SevenNet-l3i5 (machine-learned potential) run on SnLiN [P6_3mc] finished: mean atomic volume = 15.3 Å³ per atom
CHGNet 0.3.0 (machine-learned potential) run on wurtzite BeO, +1% uniaxial strain along [1-100] finished: total energy per atom referenced to zero strain = 0.428 meV/atom, applied uniaxial stress (σ > 0 for tension) = 1.845 GPa
LDA+U run on SrSnP2O8 [C2/m] finished: electron effective mass = 0.67 m_0
MACE-MPA-0 (machine-learned potential) run on MoVTa10 [I4/mmm] finished: mean atomic volume = 17.7 Å³ per atom
r2SCAN run on Ca4Sn2SeO7 [Pm] finished: electron effective mass = 0.32 m_0
r2SCAN run on ilmenite-type MnNaCl3, -3% biaxial strain in the (11-20) plane finished: net magnetization = 1.00 μB/atom
Hartree-Fock run on Al2MgSe4 [I-4] (remark: without LO-TO splitting) finished: highest optical phonon frequency at Γ = 385 cm^-1
SevenNet-l3i5 (machine-learned potential) run on ordered Cs0.5Rb1.5NiO2 [Amm2] finished: mean atomic volume = 24.7 Å³ per atom
revTPSS run on TiHf2Te6 [C2/m] (remark: doubtful: it includes the strain energy of another functional's geometry) finished: heat of formation = -0.80 eV atom⁻¹
HSE06 run on K5AgO2Po [P4/mmm] finished: calculated band-gap energy = 2.36 eV
B3PW91 run on ordered Ba0.5Sr0.5BiBS4 [Cm] (remark: doubtful: it includes the strain energy of another functional's geometry) finished: mixing energy relative to BaBiBS4 and SrBiBS4 in the C2/m structure = 1.497 meV/atom
rMS-RPBEl run on Cu3Au-type Ir3Zr finished: density of states within about 0.2 eV of the Fermi energy = 0.668 states/eV per atom, average Fermi velocity = 5.206 10⁵ m/s